First-principles data

harmonic transition-state theory on r2SCAN+rVV10//rev-vdW-DF2 run on SiH4* → SiH3* + H* step on the (111) facet of Rh precovered with 1.3 hfac per nm², 1.57 nm² cell, hfac: hexafluoroacetylacetonate (remark: the same calculation in rev-vdW-DF2 missed its lab check on clean surfaces' barriers; no saddle, as the path falls straight to the products; the slab's lower magnetic state isn't used; further bonds break past the saddle) finished: log10 of the backward rate constant in s⁻¹ (300 °C, per site at unit coverages) = -13.8, log10 of the reaction probability per collision from the gas (300 °C, if the layer doesn't block it) = -0.2
PBE0-D3(BJ)//ωB97X-D3(BJ) run on gas-phase ion-pair formation e⁻ + Fe(CO)3(py) → Fe(CO)2(py)⁻ + CO⁺ + e⁻, py: pyridine (remark: not checked against measurements; a ground state's spin is unsure) finished: thermochemical threshold energy at 0 K = 14.43 eV
DD-PBE0 on HSE06 geometries run on c-Si, Sb–Te defect pair (Sb_Si–Te_Si), charge 0, spin 1/2, about C3v symmetry, nucleus: Si with 3 Si at 2.33 to 2.34 Å and 1 Te at 2.57 Å, with the most spin, mean of 3 alike (remark: the cell is far too small for this state) finished: net spin on the atom (in its Voronoi cell) = 0.084 electrons
HSE06 run on tetragonal Hf0.5Zr0.5O2:Ba,Nb (P42/nmc, 6.25% Ba and 12.5% Nb relative to all cations), stress-free, Hf13Zr13Nb4Ba2O64 SQS supercell, one configuration (remark: not checked against measurements; the tetragonal cell is distorted, and is tetragonal only on average) finished: shortest edge of the pseudocubic cell = 5.090 Å, middle edge of the pseudocubic cell = 5.200 Å, longest edge of the pseudocubic cell = 5.447 Å
r2SCAN+rVV10 on rescaled r2SCAN geometries run on RuTi (Pm-3m), C bound to the Ru vacancy, C with 1 Ru and 4 Ti neighbors, incl. Ru vacancy formation, μ_C from CH4 with H2 as product, μ_Ru from pure Ru (remark: not checked against measurements) finished: solution energy (without zero-point energy) = 4.68 eV, solution energy (with zero-point energy from r2SCAN) = 4.12 eV
PBEsol run on diffusion of the pair of substitutional Ge and a vacancy on Ni sites in bulk CsCl-type NiAl (remark: not checked against measurements) finished: migration barrier = 2.72 eV
HSE06 on r2SCAN geometries run on amorphous Ga-Zn-O with Ga:Zn = 1:5, Zn atom (bonded to 4 O; 3.25 Å from the defect) at an O vacancy holding one H (charge -1; as H on metal; the missing O was bonded to 4 Zn; nearest metals Zn at 1.9 Å, Zn at 2.0 Å, Zn at 2.1 Å, Zn at 2.2 Å and Zn at 3.4 Å) (remark: such values missed their lab check; a learned potential made the glass; it may ionize in a larger cell; metals trap two of the electrons, and in HSE06 such forms are almost never as stable as charge +1) finished: quadrupole coupling C_Q of ⁶⁷Zn = 16.6 MHz
r2SCAN+rVV10 run on a parallel bilayer of GaSe-type GaTe in AbbA AbbA stacking, sites lettered from the bottom, anions in capitals (remark: not checked against measurements) finished: energy relative to AbbA BccB stacking = 81.28 meV per unit cell, interlayer spacing between the facing atomic planes = 4.325 Å
HSE06 run on 2H-WSe2, O–vacancy defect pair (O_Se–V_W), 2H polytype, at the measured lattice, charge -2, C1 but nearly Cs symmetry, local vibrational mode: the 2nd highest of 3, an asymmetric W-O-W stretch (remark: the ground state's spin is unsure) finished: harmonic wavenumber (72-site cell, one k-point) = 464 cm-1
RPBE//rev-vdW-DF2 run on breakdown of Hf(NH2)(HF)F2 already adsorbed on Hf/N-terminated HfN(100) into Hf(NH2)F2* and HF* (remark: freeing the products takes more than this barrier; a reactant or product has no intact minimum; the top lies below the separated reactants or products) finished: activation barrier from the adsorbed reactant = -0.23 eV
LDA run on Sn-substituted Pca2₁ HfO2, 6.25% of cation sites, (111) film, -2% biaxial strain, one Hf30Sn2O64 SQS, lowest-barrier unconstrained switching path found, 32 f.u. (remark: not checked against measurements) finished: switching barrier = 28.3 meV per formula unit
r²SCAN run on hexagonal La2O3 (P-3m1), Al on La's site next to N on O's site, charge +4, at a 4-fold site of O, C1 symmetry, local vibrational mode: the highest of 6 (remark: its lab check passed, but had no case like this) finished: harmonic wavenumber = 1179 cm-1, harmonic wavenumber (¹⁵N in place of ¹⁴N at the defect's N) = 1154 cm-1, harmonic wavenumber (¹⁸O in place of ¹⁶O at an O 1.34 Å from the defect's N) = 1164 cm-1
PBE0-D3(BJ)/SMD//B3LYP-D4 run on Si(CH3)(OH)2-OSi(OH)3 + H2O reaction (aqueous, NH3-assisted, Si-O cleavage, low-k OSG cluster model), explicit solvation by 3 further H2O, 1 mol dm⁻³ etchant, by an associative mechanism (remark: this method missed its lab check) finished: Gibbs energy barrier at 25 °C (largest rise from the reactants or any minimum reached first) = 70.5 kJ/mol, log10 of the Eyring rate per bond in s⁻¹ (25 °C, 1 mol/L of etchant) = 0.4
rev-vdW-DF2 run on hydroxylated monoclinic HfO2(-111) with terminal and bridging OH densities of 2.3 and 2.3 nm⁻² respectively, band of the Al-O stretch of OH bonded to Al and Hf (mixed with the bend of OH bonded to Al and Hf; one mode per cell) at the reacting site after the step O-H* + AlMe3 → O-AlMe2* + CH4, 1.3 nm² surface cell (remark: such values missed their lab check in r2SCAN+rVV10; the product may have lower forms) finished: harmonic wavenumber = 580 cm-1
HSE06 run on rutile TiO2 (P42/mnm), Mg–vacancy defect pair (Mg_Ti–V_O), charge -1, spin 1/2, about C1 symmetry, nucleus: Ti with 6 O at 1.97 to 2.05 Å, with the most spin (remark: hardly checked against measurements for such a metal; much of the isotropic part may be the PAW potential's error; the orbital term is left out, and may be large) finished: isotropic ⁴⁷Ti hyperfine coupling a = 31.1 MHz
harmonic transition-state theory on optB88-vdW//rev-vdW-DF2 run on the reaction CH3CH2OH* → CH3CH2O* + H* on Ir(111) precovered with 2.5 Me-amd per nm², 1.61 nm² cell, Me-amd: N,N'-dimethylacetamidinate (remark: the same calculation in rev-vdW-DF2 missed its lab check on clean surfaces' barriers; any barrier to entering the layer is left out) finished: log10 of the reaction probability per collision from the gas (300 °C, if the layer doesn't block it) = -1.3